Simulation summary

Formula & System & Functional & Remark & Thermochemical threshold energy at 0 K [eV] \\
\hline
SiCl$_3$⁻ formation from gaseous Zr(SiCl$_3$)Cl$_3$ by electron-induced ion-pair dissociation, leaving ZrCl$_3$⁺ & - & PBE0-D3(BJ)//ωB97X-D3(BJ) & not checked against measurements & 7.44 \\
the gas-phase dissociative electron attachment e⁻ + SiH3CH2SiH2Me → SiH3CHSiH2CH3⁻ + H & parent molecule: 1,3-disilabutane & ωB97M-V//ωB97X-D3(BJ) & not checked against measurements & 2.40 \\
gas-phase ion-pair formation e⁻ + InMe(SMe) → In(SMe)⁺ + CH3⁻ + e⁻ & - & ωB97M-V//ωB97X-D3(BJ) & not checked against measurements & 8.71 \\
gas-phase ion-pair formation e⁻ + WO2(OH)(OtBu) → WO2(OH)⁻ + OtBu⁺ (rearranged) + e⁻ & - & r2SCAN-D4//ωB97X-D3(BJ) & not checked against measurements & 8.78 \\
gas-phase ion-pair formation e⁻ + Si(nPr)F3 → SiF3⁻ + nPr⁺ (rearranged) + e⁻ & - & CCSD(T)//ωB97X-D3(BJ) & not checked against measurements & 9.12 \\
gas-phase dissociative ionization e⁻ + AlMe(NMe2)2 → Al(NMe2)2⁺ + CH3 + 2 e⁻ & - & r2SCAN-D4//ωB97X-D3(BJ) & not checked against measurements & 9.73 \\
the gas-phase dissociative electron attachment e⁻ + SiHBr2 → SiHBr⁻ + Br & - & r2SCAN-D4//ωB97X-D3(BJ) & not checked against measurements & 1.50 \\
gas-phase dissociative ionization e⁻ + ZrMeF → ZrF⁺ + CH3 + 2 e⁻ & - & ωB97M-V//ωB97X-D3(BJ) & not checked against measurements; a ground state's spin is unsure & 9.66 \\
gas-phase ion-pair formation e⁻ + AlH2(nPr) → AlH2⁻ + nPr⁺ (rearranged) + e⁻ & - & PBE0-D3(BJ)//ωB97X-D3(BJ) & not checked against measurements & 9.31 \\
gas-phase EI fragmentation pathway BH$_2$I + e⁻ → BHI + H⁺ + 2e⁻ & - & PBE0-D3(BJ)//ωB97X-D3(BJ) & not checked against measurements & 17.88 \\
the gas-phase dissociative electron attachment e⁻ + GaMe2(CH2tBu) → GaMe2 + CH2tBu⁻ & - & B2GP-PLYP-D3(BJ)//ωB97X-D3(BJ) & not checked against measurements & 3.07 \\
the gas-phase dissociative electron attachment e⁻ + RhCl(OH) → Rh(OH)⁻ + Cl & - & PBE0-D3(BJ)//ωB97X-D3(BJ) & not checked against measurements; a ground state's spin is unsure & 2.58 \\
NH$_2$⁻ formation from gaseous Te(NH$_2$)$_2$ by electron-induced ion-pair dissociation, leaving Te(NH$_2$)⁺ & - & B2GP-PLYP-D3(BJ)//ωB97X-D3(BJ) & not checked against measurements; a ground state's spin is unsure & 9.69 \\
gas-phase dissociative ionization e⁻ + BF3(SMe2) → BF2(SMe2) + F⁺ + 2 e⁻ & - & B2GP-PLYP-D3(BJ)//ωB97X-D3(BJ) & not checked against measurements & 24.52 \\
gas-phase ion-pair formation e⁻ + B(O)Me → BMe⁺ + O⁻ + e⁻ & - & CCSD(T)//ωB97X-D3(BJ) & not checked against measurements & 16.61 \\
dissociative electron attachment to gas-phase NbF$_2$Cl yielding NbF$_2$⁻ + Cl & - & CCSD(T)//ωB97X-D3(BJ) & not checked against measurements & 3.23 \\
the gas-phase dissociative electron attachment e⁻ + NiCpH → NiH⁻ + Cp & - & ωB97M-V//ωB97X-D3(BJ) & not checked against measurements; a ground state's spin is unsure & 2.37 \\
gas-phase dissociative electron attachment e⁻ + Rh(Me-amd)(C2H4) → Rh(C2H4)⁻ + Me-amd & Me-amd: N,N'-dimethylacetamidinato & B2GP-PLYP-D3(BJ)//ωB97X-D3(BJ) & not checked against measurements & 3.07 \\
dissociative ionization of gaseous CdF by electron impact to form Cd⁺ + F + 2 e⁻ & - & ωB97M-V//ωB97X-D3(BJ) & not checked against measurements & 11.39 \\
gas-phase ion-pair formation e⁻ + SiH2(NHMe2) → SiH(NHMe2)⁺ + H⁻ + e⁻ & - & PBE0-D3(BJ)//ωB97X-D3(BJ) & not checked against measurements & 8.76 \\
gas-phase EI fragmentation pathway GaH$_3$(NH$_3$) + e⁻ → GaH$_2$(NH$_3$) + H⁺ + 2e⁻ & - & CCSD(T)//ωB97X-D3(BJ) & not checked against measurements & 17.17 \\
gas-phase dissociative electron attachment e⁻ + Y(OMe)2 → Y(OMe) + OCH3⁻ & - & CCSD(T)//ωB97X-D3(BJ) & not checked against measurements & 2.81 \\
gas-phase EI fragmentation pathway InHF$_2$ + e⁻ → InHF + F⁺ + 2e⁻ & - & CCSD(T)//ωB97X-D3(BJ) & not checked against measurements & 22.14 \\
gas-phase dissociative ionization e⁻ + FeCpH(CO)2 → FeCpH(CO)⁺ (rearranged) + CO + 2 e⁻ & - & PBE0-D3(BJ)//ωB97X-D3(BJ) & not checked against measurements & 8.58 \\